Formula  Space group  Case  Method  Result
(110)-oriented cubic TiTaRu₂ surface  Fm3̄m  -  RPBE  adsorption energy of atomic hydrogen at the GGA-RPBE level -0.75 eV; OH adsorption energy (RPBE) -1.364 eV; ΔE(*H) − ΔE(*OH) (GGA-RPBE) 0.62 eV
(100)-oriented tetragonal MgCdGe₂As₄ surface  I4̄  -  RPBE  adsorption energy of atomic hydrogen at the GGA-RPBE level 0.20 eV
vasilite (Pd₁₆S₇)  -  (111) slab  RPBE  adsorption energy of atomic hydrogen at the GGA-RPBE level -0.21 eV; OOH adsorption energy (RPBE) 3.853 eV; ΔE(*H) − ΔE(*OOH) (GGA-RPBE) -4.06 eV
(001)-oriented orthorhombic Sc₃CoC₄ surface  Immm  -  RPBE  adsorption energy of atomic hydrogen at the GGA-RPBE level -0.37 eV; adsorption energy of atomic nitrogen at the GGA-RPBE level -0.77 eV; RPBE adsorption energy difference E_ads(H) − E_ads(N) 0.40 eV